Computed values

DFT-r2SCAN run on Mg2Ni6N (space group #225) finished: spectral position of the reflectivity minimum = 490 nm, reflectivity at the bottom of the spectral dip = 41 %
DFT-r2SCAN run on Ba3In2Al3 (space group P63/mmc) finished: spectral position of the reflectivity minimum = 480 nm, reflectivity at the bottom of the spectral dip = 48 %
DFT-r2SCAN run on VFeCoNi (space group #47) finished: spectral position of the reflectivity minimum = 440 nm, reflectivity at the bottom of the spectral dip = 62 %
DFT-r2SCAN run on BaCaZn2Si2 (space group #164) finished: spectral position of the reflectivity minimum = 420 nm, reflectivity at the bottom of the spectral dip = 36 %
DFT-r2SCAN run on Ba3Zn11 (space group #71) finished: spectral position of the reflectivity minimum = 540 nm, reflectivity at the bottom of the spectral dip = 52 %
DFT-r2SCAN run on Sc8P3NSe4 (space group #166) finished: spectral position of the reflectivity minimum = 730 nm, reflectivity at the bottom of the spectral dip = 22 %
DFT-r2SCAN run on Sr2Ir3PtSi4 (space group #115) finished: spectral position of the reflectivity minimum = 480 nm, reflectivity at the bottom of the spectral dip = 43 %
DFT-r2SCAN run on La4CuZn3 (space group P4/mmm) finished: spectral position of the reflectivity minimum = 660 nm, reflectivity at the bottom of the spectral dip = 57 %
r²SCAN+rVV10 run on Sr2SnAs2 (space group P4/mbm) finished: spectral position of the reflectivity minimum = 400 nm, reflectivity at the bottom of the spectral dip = 36 %
DFT-r2SCAN run on LaYNi4 (space group #216) finished: spectral position of the reflectivity minimum = 670 nm, reflectivity at the bottom of the spectral dip = 54 %
DFT-r2SCAN run on Ba2Cu3AlGe4 (space group P-4m2) finished: spectral position of the reflectivity minimum = 620 nm, reflectivity at the bottom of the spectral dip = 39 %
DFT-r2SCAN run on MgIr4Zn2Ge (space group P4/mmm) finished: spectral position of the reflectivity minimum = 690 nm, reflectivity at the bottom of the spectral dip = 44 %
DFT-r2SCAN run on BaNiGa4 (space group #51) finished: spectral position of the reflectivity minimum = 680 nm, reflectivity at the bottom of the spectral dip = 54 %
DFT-r2SCAN run on SrMgAl2 (space group #63) finished: spectral position of the reflectivity minimum = 510 nm, reflectivity at the bottom of the spectral dip = 59 %
DFT-r2SCAN run on HfTa5 (space group #65) finished: spectral position of the reflectivity minimum = 500 nm, reflectivity at the bottom of the spectral dip = 35 %
r²SCAN+rVV10 run on Sr2Pd4Bi3Sb (space group #115) finished: spectral position of the reflectivity minimum = 490 nm, reflectivity at the bottom of the spectral dip = 28 %